Computed values

- CaSc2ZrO6 (R3): hybrid DFT (HSE06) computed band-gap energy 6.1 eV
- MgCdSn2P4 (I-4): PET-OMat-S+D3(BJ) (machine-learned potential) elastic stiffness c44 40.56 GPa, Poisson's ratio (Voigt–Reuss–Hill average) 0.297, longitudinal wave speed c<sub>L</sub> in a polycrystal 4.884 km/s, isotropic aggregate V<sub>S</sub> 2.623 km/s, Debye temperature (elastic) 298.7 K
- Ti2NbAl5 (Pmmm): DFT (r2SCAN) cell parameter a 3.873 angstrom, b-axis length 4.040 angstrom, c-axis length 8.160 angstrom, density 4.208 g/cc, average nearest-neighbour interatomic distance 2.757 angstrom
- TaW<sub>2</sub>MoP<sub>4</sub> (Pmm2, no. 25): DFT (r2SCAN) density of electronic states g(E) within roughly 0.2 eV on either side of the Fermi level 0.429 states/eV per atom
- MgRuNiAl (F-43m, no. 216): LAK enthalpy of formation -0.4 eV atom⁻¹
- TiPd<sub>2</sub> (I4/mmm, no. 139), -2% uniaxial strain along [001]: MEAM (force field) strain energy 2.527 meV atom⁻¹, uniaxial tensile stress (negative in compression) -2.753 GPa
- MgZn2Ge3 (Cmmm): PET-OMat-S (machine-learned potential) (remark: doubtful: it relaxed to a cell whose proportions differ from the given one's by over 8%) lowest zone-centre optic mode frequency (negative when imaginary) 10.22 1/cm
- In<sub>4</sub>Al<sub>2</sub>NSbAs<sub>4</sub> (Pm, no. 6), +1.5% uniaxial strain along [100]: vdW-DF3-opt2 strain energy 1.255 meV atom⁻¹, uniaxial tensile stress (negative in compression) 1.083 GPa
- LaNi (R-3m): hybrid DFT (HSE06) volume per atom 26 Å³/atom
- bismuthinite (Bi<sub>2</sub>S<sub>3</sub>): HSE06+D3 maximum first-shell S–neighbour separation r<sub>max</sub> 3.032 angstrom
- ordered Ti<sub>0.5</sub>Zr<sub>0.5</sub>Cu (P4mm, no. 99): DFT (LDA) enthalpy of formation -0.1 eV atom⁻¹
- La<sub>2</sub>CoCuC (P4/mmm, no. 123): hybrid DFT (HSE06) (remark: without LO-TO splitting) top zone-centre optical mode 726 1/cm